When the (100) surface plane of Y$_2$BiO$_2$ [I4/mmm] (7.8 Å slab) is calculated with GGA-PBE, the surface formation energy is 0.89 J/m^2.
When a sheet of 3R-NbS2 [R3m] (3 layers) is calculated with PBE+D3(BJ), the cleavage energy is 0.58 J/m^2.
When TaWGe$_2$Si$_2$ [Amm2] is calculated with MACE-MPA-0 (machine-learned potential) (remark: without LO-TO splitting), the highest-frequency Γ mode without LO–TO splitting is 289 cm⁻¹.
When Br substituting for S (site 2 of 2) in alpha-NaS [P-62m] (5.56% Br) is calculated with GGA-PBE (remark: doubtful), the total magnetization of the cell is 0.105 μB and the largest atomic spin magnetic moment is 0.011 μB.
When a sheet of PdPtSe2S2 [P-1] (1 layer) is calculated with LDA, the ionization potential (IP) is 5.53 eV.
We ran GGA-PBEsol on a (001) film of In (roughly 14 Å in thickness, outermost In sites occupied by Au) and found that its WF is 4.83 eV.
We ran GGA-PBEsol on In$_3$Ga$_3$Sb$_5$As [Cm] and found that its average distance between Sb and its 4 nearest neighbours is 2.730 Å and its average distance between As and its 4 nearest neighbours is 2.589 Å.
When the (11$\bar{2}$0) surface plane of NiCoPd [P3m1] (3.9 Å slab) is calculated with GGA-PBE, the WF is 4.56 eV.
We ran PET-OMAD-S (machine-learned potential) on the (010) surface plane of ZrSn$_2$ [Fddd] (9.7 Å slab) and found that its surface formation energy is 1.25 J/m^2.
We ran GGA-PBE on the (110) surface plane of B2 ScCd [Pm$\bar{3}$m] (12.3 Å slab) (remark: doubtful: it includes the strain energy of another functional's geometry) and found that its surface formation energy is 1.12 J/m^2.
When the (110) surface plane of BaFe$_2$S$_3$ [Cmcm] (13.2 Å slab) is calculated with GGA-PBEsol (remark: doubtful), the mean distance to the closest neighbouring atom is 2.309 Å, the distance between the top and bottom atomic planes of the slab is 12.05 Å and the shortest interatomic distance is 2.134 Å.
When an iron-on-niobium substitution (FeNb) in NbWS$_3$Se [P3m1] (1-in-4 replacement) is calculated with LDA (remark: doubtful), the density of states within about 0.4 eV of the Fermi energy is 0.172 states/eV per atom.
We ran r²SCAN on an iron-on-cobalt substitution (FeCo) (6-fold site) in YCo$_5$ [P6/mmm] (10% Fe doping) and found that its density of states within about 0.4 eV of the Fermi energy is 0.926 states/eV per atom, its spin polarization near E$_F$ is -71.22 %, its total magnetization of the cell is 16.48 μB and its largest atomic spin magnetic moment is 2.755 μB.
When Hf$_3$N$_4$ [Fd$\bar{3}$m] is calculated with TPSS, the calculated band-gap energy is 0.94 eV. Experiment gives Hf3N4 (cubic (c-Hf3N4), I-43d) a band gap of 1.8 eV.
We ran GGA-PBEsol on GeSi$_3$ [P3m1] and found that its E$_{form}$ is 0.03 eV per atom.
When Ta substituting for W in IrWO5 [Amm2] (1 in 4) is calculated with optB86b-vdW, the density of states within about 0.4 eV of the Fermi energy is 0.268 states/eV per atom.
We ran GGA-PBE on Hf$_3$As$_2$S$_3$ [P$\bar{6}$2m] and found that its E$_{form}$ is -1.10 eV per atom.
When SnGeSSe [R3m] is calculated with r²SCAN (remark: doubtful), the hole eff. mass (directional harmonic avg.) is 0.330 m0.
We ran r²SCAN on Ta$_2$VB$_6$ [R$\bar{3}$m] and found that its V/N is 8.7 Å^3/atom.
When a sheet of ZnCl$_2$ [R$\bar{3}$m] (1L) is calculated with r²SCAN+rVV10, the EA is 2.90 eV.
We ran r²SCAN on Bi substituting for Ge in Si2CGe [P3m1] (1 in 9) and found that its ΔE$_{sub}$ is 2.98 eV.
When a neutral Pb vacancy in Pb2HfTiO6 [Cm] (30-atom cell) is calculated with RPBE, the calculated widest gap in the density of states around E$_F$ is 1.917 eV and the calculated E$_{gap}$ (HOMO-LUMO) is 0.489 eV.
We ran vdW-DF2 on a sheet of rhombohedral CrBr$_3$ (1L) and found that its cleavage energy is 0.28 J/m^2.
When Ti$_2$SiO$_6$ [C2] is calculated with GGA-PBE, the V/N is 17.9 Å^3/atom.